Calculated properties

| compound | space group | case | theory | result |
|---|---|---|---|---|
| C4 Hf1 Si1 Ti6 | P-6m2 | Zr_Ti (site 2 of 3), on 1 of 24 sublattice sites | HSEsol | DOS near EF (about ±0.4 eV) 0.308 states/eV per atom |
| Al2 As1 Ga1 N2 | P1 | - | optB86b-vdW | DOS near EF (about ±0.4 eV) 0.062 states/eV per atom |
| ordered TiPtSe₃.₅Te₀.₅ | Pm | neutral Pt_Ti (site 2 of 2), 24-atom host supercell | DFT-PBEsol | DOS near EF (about ±0.4 eV) 0.324 states/eV per atom |
| Sb1 Sn1 Ti1 | Fddd | - | HSE12 | DOS near EF (about ±0.4 eV) 0.363 states/eV per atom |
| Ge1 N2 Ti3 | P6₃/mmc | As_N, on 1 of 16 sublattice sites | HSE12s | DOS near EF (about ±0.4 eV) 0.378 states/eV per atom |
| WAl5 | P6322 | Sn substituting for Al (site 1 of 3), 1 in 30 | DFT-PBEsol | DOS near EF (about ±0.4 eV) 0.217 states/eV per atom |
| Ba2Cu2CoO2S2 | I4/mmm | neutral He interstitial, 36-atom cell | r2SCAN+rVV10 | DOS near EF (about ±0.4 eV) 0.109 states/eV per atom; maximum spin magnetic moment on a single atom 2.368 μ_B |
| C2 Ga2 Mn1 Ta3 | P3m1 | Mo_Ta (site 2 of 3), on 1 of 12 sublattice sites | DFT-PBEsol | DOS near EF (about ±0.4 eV) 0.477 states/eV per atom; spin polarisation near the Fermi level -3.84 %; maximum spin magnetic moment on a single atom 1.122 μ_B |
| Ni2 Pt1 Sn4 | R-3m | neutral V_Sn (10-fold site), 28-atom host supercell | r2SCAN+SOC | DOS near EF (about ±0.4 eV) 0.381 states/eV per atom |
| Al8 Pt15 Sn1 | Cm | - | OFR2 | DOS near EF (about ±0.4 eV) 0.304 states/eV per atom |
| Cu2 La2 O5 | Pbam | - | DFT-HSE06 | DOS near EF (about ±0.4 eV) 0.194 states/eV per atom |
| SrCaZr2N4 | Imma | - | DFT-PBEsol | DOS near EF (about ±0.4 eV) 0.193 states/eV per atom |
| ScHfPt6 | P4/mmm | - | DFT-r2SCAN | DOS near EF (about ±0.4 eV) 0.440 states/eV per atom |
| Mo5 Nb3 | Im-3m | - | SCAN+rVV10 | DOS near EF (about ±0.4 eV) 0.533 states/eV per atom |
| La4IrSe2S | P2/m | Cl substituting for Se (site 2 of 2), 1 in 8 | DFT-PBEsol | DOS near EF (about ±0.4 eV) 0.711 states/eV per atom |
| Ca3 Ga8 Ni3 | P-1 | Si_Ga (7-fold site), on 1 of 16 sublattice sites | DFT-HSE06 | DOS near EF (about ±0.4 eV) 0.268 states/eV per atom |